DFT results

PET-OMat-S (machine-learned potential) run on ScCd3C (Pm-3m), on the lattice of ScAg3C finished: modulus of rigidity (Hill average) = 34.10 GPa, Hill Young's modulus E_H = 94.86 GPa, elastic modulus C11 = 209.8 GPa, elastic modulus C12 = 112.2 GPa, elastic modulus C44 = 26.73 GPa
DFT-PBE run on rhombohedral Al2PSb (R3m, No. 160), at 2 gigapascals finished: modulus of rigidity (Hill average) = 37.10 GPa, Hill Young's modulus E_H = 94.30 GPa, elastic modulus C11 = 123.6 GPa, elastic modulus C12 = 42.51 GPa, elastic modulus C13 = 36.91 GPa
GFN1-xTB (tight binding) run on monoclinic Ga6N5P (Cm, No. 8) finished: modulus of rigidity (Hill average) = 45.44 GPa, Hill Young's modulus E_H = 115.9 GPa
PET-OMat-S (machine-learned potential) run on orthorhombic Hg3SeTe2 (Imm2, No. 44) finished: modulus of rigidity (Hill average) = 14.58 GPa, Hill Young's modulus E_H = 38.65 GPa, Poisson's ratio (Hill) = 0.326, polycrystalline P-wave velocity = 2.753 km s⁻¹, polycrystalline transverse sound velocity = 1.400 km s⁻¹, Debye temperature Θ_D from the average sound velocity = 143.0 K